First-principles data

| crystal | space group | system | theory | result |
|---|---|---|---|---|
| tantalum | Im-3m, cubic | Hf randomly substituted for Ta, 3.0 for every 100 atomic sites of the perfect crystal | r²SCAN on PBEsol geometries | rough share of the projected density of states at the Fermi level (on Ta) 97 %; rough share of the projected density of states at the Fermi level (on Hf) 3 % |
| nickel monosilicide | Pnma, orthorhombic | Cu randomly substituted for Ni, Ni-site fraction 6%, overall site fraction 3.1/100 | r²SCAN on PBEsol geometries | rough share of the projected density of states at the Fermi level (on Ni) 77 %; rough share of the projected density of states at the Fermi level (on Si) 20 %; rough share of the projected density of states at the Fermi level (on Cu) 3 % |
| scandium trialuminide | Pm-3m, cubic | W randomly substituted for Al, Al-site fraction 16%, overall site fraction 12.0/100 | r²SCAN on PBEsol geometries | rough share of the projected density of states at the Fermi level (on Sc) 41 %; rough share of the projected density of states at the Fermi level (on Al) 16 %; rough share of the projected density of states at the Fermi level (on W) 43 % |
| ruthenium | P6_3/mmc, hexagonal | Ir randomly substituted for Ru, 6.2 for every 100 atomic sites of the perfect crystal | r²SCAN on PBEsol geometries | rough share of the projected density of states at the Fermi level (on Ru) 95 %; rough share of the projected density of states at the Fermi level (on Ir) 5 % |